In3PAs2 [Immm] / WC / D(E) averaged from about 0.2 eV below to about 0.2 eV above EF: 0.558 states/eV per atom
RbIrAsO6 [P312] / vdW-DF-C09 / D(E) averaged from about 0.2 eV below to about 0.2 eV above EF: 0.631 states/eV per atom / spin polarisation near the Fermi level: 31.87 % / largest atomic spin magnetic moment: 0.560 μB
In2Zr2Se3S3 [Pm] / BEEF-vdW / D(E) averaged from about 0.2 eV below to about 0.2 eV above EF: 0.528 states/eV per atom
MgAu5P [P4/mmm] / PBEsol+D3(BJ) / D(E) averaged from about 0.2 eV below to about 0.2 eV above EF: 0.349 states/eV per atom
Ni3Co4 [I4/mmm] / GGA-PBEsol / D(E) averaged from about 0.2 eV below to about 0.2 eV above EF: 1.369 states/eV per atom / spin polarisation near the Fermi level: -77.79 % / largest atomic spin magnetic moment: 1.703 μB
Ni3Tl2Se2 [R-3m] / r2SCAN+rVV10 / D(E) averaged from about 0.2 eV below to about 0.2 eV above EF: 0.674 states/eV per atom
Ta4AlPb [I422] / GGA-PBEsol / D(E) averaged from about 0.2 eV below to about 0.2 eV above EF: 0.768 states/eV per atom
CuZnGaO3 [P3m1], on the lattice of CuZnAlO3 / v2-sregTM / D(E) averaged from about 0.2 eV below to about 0.2 eV above EF: 0.695 states/eV per atom
Ta5Nb [P-3m1], +1.5% uniaxial strain along [0001] / WC / D(E) averaged from about 0.2 eV below to about 0.2 eV above EF: 1.334 states/eV per atom
Br [Immm] / rVV10 / D(E) averaged from about 0.2 eV below to about 0.2 eV above EF: 0.579 states/eV per atom / average electron speed at the Fermi level: 8.067 10⁵ m/s / Hill shear modulus: 13.27 GPa / Hill Young's modulus EH: 34.11 GPa / Poisson's ratio from the Hill-averaged bulk and shear moduli: 0.286
CuAg2N [C2/m] / LDA+U / D(E) averaged from about 0.2 eV below to about 0.2 eV above EF: 0.426 states/eV per atom
Rb3RhO4 [I4/mmm], -2% uniaxial strain along [100] / GGA-PBEsol / D(E) averaged from about 0.2 eV below to about 0.2 eV above EF: 0.540 states/eV per atom / spin polarisation near the Fermi level: 98.90 % / largest atomic spin magnetic moment: 0.902 μB / elastic strain energy: 1.731 meV per atom / σ (uniaxial, tension positive): -1.380 GPa
InGa2 [I4/mmm], +1% uniaxial strain along [100] / GGA-PBEsol (remark: doubtful: the k-mesh, or the interpolation on it, may be too coarse) / D(E) averaged from about 0.2 eV below to about 0.2 eV above EF: 0.375 states/eV per atom / average electron speed at the Fermi level: 11.85 10⁵ m/s / elastic strain energy: 0.292 meV per atom / σ (uniaxial, tension positive): 0.629 GPa
MoCr3Al2C2 [P3m1], +1% biaxial strain in the (10-10) plane / GGA-PBEsol / D(E) averaged from about 0.2 eV below to about 0.2 eV above EF: 0.780 states/eV per atom / elastic strain energy: 3.105 meV per atom / direction-averaged in-plane stress σip (positive for tension): 4.203 GPa
YFe2GeP [I4mm], -1.2% uniaxial strain along [110] / GGA-PBEsol / D(E) averaged from about 0.2 eV below to about 0.2 eV above EF: 0.618 states/eV per atom / elastic strain energy: 1.918 meV per atom / σ (uniaxial, tension positive): -3.338 GPa
Pt2CoAl3 [P4/mmm] / LDA (VWN) / D(E) averaged from about 0.2 eV below to about 0.2 eV above EF: 0.560 states/eV per atom
Eu2Zn7Al [P-4m2], +2% uniaxial strain along [110], other dimensions held / GGA-PBEsol (remark: doubtful) / D(E) averaged from about 0.2 eV below to about 0.2 eV above EF: 1.190 states/eV per atom
Ni4Cu3Zn [I4/mmm], -0.8% biaxial strain in the (100) plane / WC (remark: doubtful: the average over energy may be far from the value at the Fermi level itself, and can even change the other way) / D(E) averaged from about 0.2 eV below to about 0.2 eV above EF: 1.238 states/eV per atom
Ti2InN MAX phase, -0.8% uniaxial strain along [1-100] / r2SCAN meta-GGA / D(E) averaged from about 0.2 eV below to about 0.2 eV above EF: 0.513 states/eV per atom / elastic strain energy: 0.663 meV per atom / σ (uniaxial, tension positive): -1.867 GPa
Mo2RhPt [Cmmm] / WC / D(E) averaged from about 0.2 eV below to about 0.2 eV above EF: 0.748 states/eV per atom / average electron speed at the Fermi level: 4.573 10⁵ m/s
NbSnS2Se2 [C2/m] / rVV10 / D(E) averaged from about 0.2 eV below to about 0.2 eV above EF: 0.411 states/eV per atom / Hill shear modulus: 20.65 GPa / Hill Young's modulus EH: 52.22 GPa / Poisson's ratio from the Hill-averaged bulk and shear moduli: 0.265
TaS2 (tantalum disulfide), free-standing 2D crystal / r2SCAN meta-GGA / D(E) averaged from about 0.2 eV below to about 0.2 eV above EF: 0.537 states/eV per atom
Sr2Zn3Al [P-6m2] / GGA-PBEsol / D(E) averaged from about 0.2 eV below to about 0.2 eV above EF: 0.656 states/eV per atom
BaSrPt2Pb6 [Amm2] / r2SCAN+SOC / D(E) averaged from about 0.2 eV below to about 0.2 eV above EF: 0.340 states/eV per atom
Hf3Ga3Al2 [Pmmm] / HSEsol / D(E) averaged from about 0.2 eV below to about 0.2 eV above EF: 0.349 states/eV per atom / Hill shear modulus: 81.69 GPa / Hill Young's modulus EH: 199.1 GPa / Poisson's ratio from the Hill-averaged bulk and shear moduli: 0.218 / polycrystalline longitudinal sound velocity: 4.877 km s⁻¹ / polycrystalline transverse sound velocity: 2.927 km s⁻¹
Ir5Sn2 [P4/mmm] / HISS (remark: doubtful: it relaxed to a cell whose proportions differ from the given one's by over 8%) / D(E) averaged from about 0.2 eV below to about 0.2 eV above EF: 0.549 states/eV per atom / stiffness matrix element C11: 352.3 GPa / stiffness matrix element C12: 156.0 GPa / stiffness matrix element C13: 217.2 GPa / stiffness matrix element C33: 183.6 GPa / stiffness matrix element C44: 143.7 GPa
Zr2MnZn [P4/mmm], at 5 GPa / mBEEF / D(E) averaged from about 0.2 eV below to about 0.2 eV above EF: 0.695 states/eV per atom / average electron speed at the Fermi level: 3.720 10⁵ m/s
MgCuAgZn6 [Cm], -0.75% biaxial strain in the (010) plane / r2SCAN meta-GGA / D(E) averaged from about 0.2 eV below to about 0.2 eV above EF: 0.233 states/eV per atom / elastic strain energy: 0.699 meV per atom / direction-averaged in-plane stress σip (positive for tension): -0.965 GPa
Pt2Al3 [P-3m1], -1.2% uniaxial strain along [0001] / HSE06 hybrid DFT / D(E) averaged from about 0.2 eV below to about 0.2 eV above EF: 0.155 states/eV per atom / elastic strain energy: 2.003 meV per atom / σ (uniaxial, tension positive): -3.418 GPa
ZrRuCoAl [F-43m] / r2SCAN meta-GGA / D(E) averaged from about 0.2 eV below to about 0.2 eV above EF: 0.082 states/eV per atom / Hill shear modulus: 107.3 GPa / Hill Young's modulus EH: 271.6 GPa / stiffness matrix element C11: 348.6 GPa / stiffness matrix element C12: 115.7 GPa / stiffness matrix element C44: 101.5 GPa
RuPt4NiSi4 [Amm2], +1% uniaxial strain along [100], other dimensions held / WC / D(E) averaged from about 0.2 eV below to about 0.2 eV above EF: 0.490 states/eV per atom
PdNi2In [P4/mmm] / AM05 / D(E) averaged from about 0.2 eV below to about 0.2 eV above EF: 1.064 states/eV per atom / average electron speed at the Fermi level: 2.430 10⁵ m/s / spin polarisation near the Fermi level: -41.90 % / largest atomic spin magnetic moment: 0.275 μB